Simulation summary

Calculations on Cl6 Rb1 Re1 [R-3] with r2SCAN yield a Curie temperature (Tc) of 192 K, a mean-field ordering temperature of 262 K, a Curie-Weiss temperature θCW of 262 K and a magnon band width of 129 meV.